formula & space group & system & method & remark & calculated E$_{g}$ [eV] & experiment \\
\hline
fcc cobalt metal & - & (0 0 1) face, 12.1 Å thick film & revPBE & - & 0.00 & bulk Co (A1, Fm-3m): band gap = 0 eV (metallic, no gap) \\
Cs2Pb2Cl5F & Amm2 & - & HSE06@PBE & - & 3.30 & - \\
SiGeC$_{4}$N$_{8}$ & P$\bar{4}$3m & - & HSE06@PBE & - & 5.54 & - \\
argutite (germanium(IV) oxide) & - & (0 0 1) face, 4.3 Å thick film & DFT-PBEsol & doubtful & 0.54 & bulk GeO2 (rutile, P42/mnm): band gap = 4.6 eV \\